Simulation summary

When threefold-coordinated O adjacent to Nb and Mg in HfO2 at Δμ(O) = −4.5 eV is calculated with VASP (PBEsol, Makov-Payne), the relaxation energy for the first trapped electron is 0.695 eV, the first-electron optical trap depth is 1.28 eV and the binding energy E_bind is 0.594 eV.